| compound | symmetry | functional | remark | ΔHf [eV atom⁻¹] | expt. |
|---|---|---|---|---|---|
| BaTiIrIn | F-43m | WC | doubtful: it includes the strain energy of another functional's geometry | 0.21 | - |
| CuBTeSe | Cc | HSE06 | - | -0.08 | - |
| CaLaIrZn | Amm2 | MS1 | - | -0.43 | - |
| Zr5TaC2N4 | P-6m2 | HSE06 | doubtful: it includes the strain energy of another functional's geometry | -1.37 | - |
| WCuSe2 | P63mc | HSE06 | - | -0.08 | - |
| tetragonal Fe2B | - | SOGGA | - | -0.41 | formation enthalpy = -17 kcal/mol, or -0.246 eV/atom (298 K) |
| NaCd2GaSe4 | I-42m | N12 | doubtful: it includes the strain energy of another functional's geometry | -0.66 | - |
| LiZrNO | Pmmn | RPA@r2SCAN | doubtful: it includes the strain energy of another functional's geometry | -2.25 | - |